Q: What does DFT (r2SCAN) give for a Ga atom (bonded to 5 O; 3.35 Å from the defect) at interstitial H (charge +1; as a hydroxyl; nearest metals Ga at 2.4 Å, Ga at 2.6 Å, Ga at 2.6 Å, Ga at 3.1 Å and Ga at 3.4 Å) in am-Ga2O3 (remark: such values missed their lab check; a learned potential made the glass; includes a lasting rearrangement of the glass)?
A: The C_Q(⁷¹Ga) is -7.1 MHz and the EFG asymmetry parameter η is 0.44.

Q: What does HSE06 on r2SCAN geometries give for a Ga atom (bonded to 4 O; 3.94 Å from the defect) at interstitial H (charge -1; as H on metal; nearest metals In at 1.8 Å, In at 2.9 Å, Zn at 3.3 Å, In at 3.4 Å and Zn at 3.5 Å) in reduced-density amorphous InGaZnO4 (ρ = 5.24 g cm⁻³) (remark: such values missed their lab check; a learned potential made the glass; usually not the lowest form at this charge)?
A: The C_Q(⁷¹Ga) is 15.0 MHz.